{"formula": "Al12AgAu3", "sg": "Im-3m", "xc": "EAM (force field)", "transverse acoustic velocity vT in polycrystalline form [km s⁻¹]": 1.964, "ΘD (elastic) [K]": 257.6}
{"formula": "Pb2HfZrS6", "sg": "Pmc21", "xc": "PET-OMAD-S+D3(BJ) (machine-learned potential)", "transverse acoustic velocity vT in polycrystalline form [km s⁻¹]": 2.050, "ΘD (elastic) [K]": 243.3}
{"formula": "Ti2MoWGe4Si4", "sg": "C2", "xc": "PET-MAD-S 1.6 (machine-learned potential)", "transverse acoustic velocity vT in polycrystalline form [km s⁻¹]": 3.951, "ΘD (elastic) [K]": 534.0}
{"formula": "LiGaSeS", "sg": "Cm", "xc": "GGA-PBEsol", "transverse acoustic velocity vT in polycrystalline form [km s⁻¹]": 2.108, "ΘD (elastic) [K]": 252.9}
{"formula": "CoNiB2", "sg": "Amm2", "xc": "GGA-PBEsol", "transverse acoustic velocity vT in polycrystalline form [km s⁻¹]": 4.312, "ΘD (elastic) [K]": 726.1}
{"formula": "Ga5N2SbAs2", "sg": "P1", "xc": "MACE-MPA-0 (machine-learned potential)", "transverse acoustic velocity vT in polycrystalline form [km s⁻¹]": 2.269, "ΘD (elastic) [K]": 281.8}
{"formula": "Cd3ZnTe2Se2", "sg": "Amm2", "xc": "Stillinger-Weber (force field)", "transverse acoustic velocity vT in polycrystalline form [km s⁻¹]": 2.091, "ΘD (elastic) [K]": 225.2}
{"formula": "HfZrTi3MoN6", "sg": "Cm", "xc": "PET-OMat-S (machine-learned potential)", "transverse acoustic velocity vT in polycrystalline form [km s⁻¹]": 4.120, "ΘD (elastic) [K]": 623.2}
{"formula": "Sr4Ca4Sn3Ge", "sg": "Pm", "xc": "PET-OMat-S (machine-learned potential)", "transverse acoustic velocity vT in polycrystalline form [km s⁻¹]": 2.170, "ΘD (elastic) [K]": 220.6}
{"formula": "MnFe2Co2Ni7", "sg": "P2/m", "xc": "MACE-MPA-0 (machine-learned potential)", "transverse acoustic velocity vT in polycrystalline form [km s⁻¹]": 3.404, "ΘD (elastic) [K]": 503.8}
{"formula": "Li2Pd4BiAsO8", "sg": "P4mm", "xc": "SevenNet-0 (machine-learned potential)", "transverse acoustic velocity vT in polycrystalline form [km s⁻¹]": 1.743, "ΘD (elastic) [K]": 246.0}
{"formula": "Ba4Sn3PbS8", "sg": "P1", "xc": "PET-OMat-S (machine-learned potential)", "transverse acoustic velocity vT in polycrystalline form [km s⁻¹]": 1.552, "ΘD (elastic) [K]": 163.6}